Simulation summary

DFT-r2SCAN gives orthorhombic ordered Mg$_{0.5}$Zn$_{0.5}$O in Pmmn (at 12 GPa) a first-shell Zn bond distance (max.) of 2.112 Å and a volumetric change of -5.697 %. DFT-r2SCAN predicts that monoclinic Cu$_2$ZnSnSe$_3$Te in Cm ((001) plane strained biaxially by -1.2%) has a first-shell Zn bond distance (max.) of 2.626 Å and a relative change in the (001) interplanar spacing of 1.432 %. DFT-r2SCAN predicts that orthorhombic LaZnAl in Imm2 ((001) plane strained biaxially by -2%) has a first-shell Zn bond distance (max.) of 2.893 Å and a relative change in the (001) interplanar spacing of 1.841 %. DFT-r2SCAN gives monoclinic Li$_2$Zn$_2$AsP in Cm (under uniaxial strain of +2.4% in the [100] direction) a first-shell Zn bond distance (max.) of 3.103 Å and a ⟨ε$_⊥$⟩ of -0.393 %. DFT-HSE06 gives triclinic Zn$_2$Ge$_2$P$_2$SbAs in P1 ((001) plane strained biaxially by +1.6%) a first-shell Zn bond distance (max.) of 2.638 Å and a relative change in the (001) interplanar spacing of -1.484 %. HSE06+D3 gives C2H6Zn in P21/c (at 1 GPa) a first-shell Zn bond distance (max.) of 1.934 Å and a volumetric change of -9.338 %. DFT-r2SCAN gives monoclinic Mg$_2$CdZnSe$_4$ in Cm ((001) plane strained biaxially by -1.6%) a first-shell Zn bond distance (max.) of 2.494 Å and a relative change in the (001) interplanar spacing of 1.722 %. DFT-r2SCAN predicts that orthorhombic Hg$_3$ZnSeTe$_3$ in Pmm2 ((001) plane strained biaxially by +1.6%) has a first-shell Zn bond distance (max.) of 2.691 Å and a relative change in the (001) interplanar spacing of -2.232 %. DFT-r2SCAN predicts that wurtzite-derived zinc silicon nitride ((001) plane strained biaxially by -0.5%) has a first-shell Zn bond distance (max.) of 2.044 Å and a relative change in the (001) interplanar spacing of 0.231 %. DFT-r2SCAN predicts that orthorhombic MgZnSSe in Pmm2 ((001) plane strained biaxially by +2%) has a first-shell Zn bond distance (max.) of 2.466 Å and a relative change in the (001) interplanar spacing of -2.663 %. DFT-r2SCAN gives orthorhombic CsZnI$_3$ in Cmc2$_1$ (at 3 GPa) a first-shell Zn bond distance (max.) of 2.618 Å and a volumetric change of -17.89 %. DFT-r2SCAN gives orthorhombic Sr$_2$Au$_2$ZnSi$_5$ in Amm2 (under uniaxial strain of +1% in the [100] direction) a first-shell Zn bond distance (max.) of 2.617 Å and a ⟨ε$_⊥$⟩ of -0.310 %.